Task: estimate the HSE06 result for Li_{i} in 2H-WS2 (remark: a lower state may be missing; this method missed its lab check).
Answer: most positive thermodynamically stable charge state 1 e and lowest stable net charge 0.00 e

Task: estimate the HSE06 + Boltzmann transport with a constant mean free path result for Ba1 Bi3 [Pm-3m] (r2SCAN-optimized geometry) (remark: not checked against measurements; without dispersion, so weakly bound layers or chains may lie too far apart; the lattice has imaginary phonons at 295 K in one or more functionals).
Answer: three-axis average of the transverse orbital MR at a field-mean free path product of 100 T nm 2.0 %, three-axis average of the transverse orbital MR at a field-mean free path product of 1000 T nm 45 %, orbital Δρ∥/ρ0 averaged over three axes at Bℓ = 100 T·nm 0.86 % and orbital Δρ∥/ρ0 averaged over three axes at Bℓ = 1000 T·nm 15 %

Q: What does LAK on r2SCAN geometries give for an O atom (bonded to 2 In and 2 Ga; 3.36 Å from the defect) at interstitial H (charge +1; as a hydroxyl; nearest metals Ga at 2.4 Å, In at 2.6 Å, In at 2.8 Å, Zn at 2.9 Å and Ga at 3.1 Å) in a-InGaZnO4 model prepared by cooling at 270 K/ps (remark: such values missed their lab check; a learned potential made the glass)?
A: The ¹⁷O NMR quadrupolar coupling parameter C_Q is -2.68 MHz.

Q: What does scalar-relativistic r2SCAN give for an isolated Fe⁰–Pb⁰ atom pair (lowest-lying state found, classical elastic scattering, repulsive part of the interaction, Pb initially at rest, vs. Fe lab kinetic energy) (remark: not checked against measurements)?
A: The −(1/N)(dE/dx)_n at E = 127 eV is 204 eV Å², the −(1/N)(dE/dx)_n at E = 381 eV is 384 eV Å², the −(1/N)(dE/dx)_n at E = 1270 eV is 707 eV Å² and the −(1/N)(dE/dx)_n at E = 3809 eV is 1170 eV Å².

Task: estimate the optB88-vdW//rev-vdW-DF2 result for the reaction 1/2 [RhCl3]2(g) + 3 SiH3Cl(g) → RhSi(s) + 2 SiHCl3(g) + 7/2 H2(g) (remark: this method missed its lab check, putting depositions too far uphill).
Answer: ΔE_elec of reaction -5.75 eV, ΔG at 200 °C with each gas at 1 bar -6.62 eV, ΔG at 300 °C with each gas at 1 bar -6.77 eV and ΔG at 400 °C with each gas at 1 bar -6.93 eV

Q: What does r2SCAN ΔSCF on r2SCAN+rVV10 geometries give for a C atom (in C2H6Ga; bonded to 3 H and Ga) of the adsorbed product of the step GaMe3 → GaMe2* + Me* on adsorbate-free Mo (110) facet (areal coverage of 0.89 per square nanometer) (remark: its lab check passed, but had no case like this; the product may have lower forms)?
A: The carbon 1s electron binding energy below the Fermi level after calibration against a single experimental peak is 283.44 eV.

Task: estimate the r2SCAN+rVV10 result for the etch step (*Ge)2(*SiF)GeF + H(g) → (*Ge)2GeHF + *SiF• (H• breaking the Ge-Si dimer bond, from the Ge side) on Si0.5Ge0.5(100) 2×1 with a single F bonded to each dimer atom (A = 1.22 nm² per surface cell) (remark: this method missed its lab check on barriers; no saddle was found; one random arrangement of the alloy; semilocal DFT tends to lower or remove radicals' barriers).
Answer: barrier height measured from the initial state of the reaction path 0.00 eV

Task: estimate the HSE06-D3//r2SCAN+rVV10 result for B2H6 adsorbed on the hydroxylated (-111) surface of monoclinic HfO2 carrying 2.3 terminal OH, 2.3 bridging OH and 2.3 H2O per nm² (associative (non-dissociative) adsorption at 0.76 nm⁻²) (remark: not checked against measurements).
Answer: adsorption energy E_ads (negative = exothermic) -0.50 eV

Q: What does harmonic transition-state theory on RPBE//rev-vdW-DF2 give for O atom transfer from adsorbed MoOBr3 to the Si-terminated Mo3Si(110) surface, leaving MoBr3*?
A: The log10 of the forward rate coefficient in s⁻¹ at 200 °C is 5.7, the log10 of the forward rate coefficient in s⁻¹ at 300 °C is 7.0, the log10 of the forward rate coefficient in s⁻¹ at 400 °C is 8.0 and the log10 kb (s⁻¹ per site, unit coverages) at 300 °C is 3.9.

Q: What does PBE0-D3(BJ) give for the gas-phase reaction ZnMe2 + NH3 → ZnMe(NH2) + CH4?
A: The magnitude of the imaginary vibrational frequency at the first-order saddle point is 1523 cm⁻¹, the transition-state N-H bond length (bond being broken) is 1.310 angstrom, the transition-state Zn-C bond length (bond being broken) is 2.262 angstrom, the interatomic distance between carbon and hydrogen in the transition state, for the bond that forms is 1.443 angstrom and the interatomic distance between zinc and nitrogen in the transition state, for the bond that forms is 1.993 angstrom.

Task: estimate the a mean-field microkinetic model on rev-vdW-DF2 (worse than guessing on published processes) result for thermal ALD of Ni2Si on Ni-terminated δ-Ni2Si(100) (axes b < a < c) from Ni(EtCp)2, then SiHCl3, then H2 (doses: 10 Pa for 2 s then 100 Pa for 10 s then 100 Pa for 10 s, with 5 s purges) (remark: this model missed its lab check; growth from the precursor alone may be false; the model has no sink for the precursor's carbon, so any that stays limits growth; the precursor may go on decomposing, so the real window may end far lower; the film may be impure; by-products leave only because the model's crowding weakens their binding; the window has gaps; a dose's limit may be the assumed depth at some temperatures).
Answer: T_low of the atomic layer deposition window, scanned from 50 to 400 °C 75 °C

Task: estimate the r²SCAN result for S substituting for Si at the coincidence interface of Si-terminated CoSi2(111) with N-terminated wurtzite AlN(000-1) (substitution at the most open Si site, coverage one solute per 1.10 nm², 9 and 13 surface cells matched, relative rotation 13.9°, AlN strained 0.7% and 0.7%) (remark: not checked against measurements; an idealized interface, with no sites tried inside the AlN).
Answer: E_seg relative to a substitutional site in bulk CoSi2 (negative if bound) -0.42 eV